Computed values

r2SCAN meta-GGA predicts that an O atom (bonded to 1 In, 2 Ga and 1 Zn; 3.80 Å from the defect) at an O vacancy (charge +2; the missing O was bonded to 1 Ga and 2 Zn; nearest metals Zn at 1.9 Å, Zn at 2.0 Å, Ga at 2.2 Å, Zn at 3.3 Å and Ga at 3.5 Å) in amorphous InGaZnO4 of low density (5.24 g/cm³) (remark: such values missed their lab check; a learned potential made the glass) has a ¹⁷O quadrupolar coupling constant C_Q of 3.78 MHz and a η (EFG) of 0.59.
r2SCAN + T-matrix and Boltzmann transport predicts that the point defect Zn_Si in diamond cubic silicon (neutral defect with 2 unpaired electrons, concentration 1 × 10²⁰ cm⁻³) (remark: this method missed its lab check; leaves out scattering by the defect's spin or reorientation; rough, as its electronic state depends on the k-points; sensitive to a small gap between the defect's levels) has a k_L (T = 200 K) of 101 W/(m K), a k_L (T = 400 K) of 55.7 W/(m K) and a k_L (T = 600 K) of 39.9 W/(m K).
r2SCAN-D4//ωB97X-D3(BJ) gives the gas-phase electron-impact dissociative ionization e + GeF4(OH2) → GeF4⁺ + H2O + 2e (remark: not checked against measurements) a thermodynamic threshold energy at 0 K of 14.65 eV.
B2GP-PLYP-D3(BJ)//ωB97X-D3(BJ) gives the gas-phase dissociative electron attachment e⁻ + WO2(OMe) → WO(OMe)⁻ + O (remark: not checked against measurements; a ground state's spin is unsure) a thermodynamic threshold energy at 0 K of 6.04 eV.